Calculated properties

formula	system	theory	remark	reaction enthalpy ΔH at T = 298 K [eV]
the reaction Ru(acac)2(CO)2(g) + 1/9 (CH3)3CNH2(g) → Ru(s) + Hacac(g) + 16/9 CH3CCH(g) + 2 CO2(g) + 1/9 HCN(g)	Hacac: acetylacetone (enol), acac: acetylacetonate	ωB97M(2) with measured sublimation enthalpies	the same calculation in ωB97M-V missed its lab check	3.30
reaction Mo((CH3)3CN)2(N(CH3)2)2(g) + Zn(C2H5)2(g) → Mo(s) + Zn(g) + 2 CH3C(CH2)CH3(g) + 2 C2H4(g) + 4 HCN(g) + 6 H2(g)	-	ωB97M-V with measured sublimation enthalpies	this method missed its lab check	7.81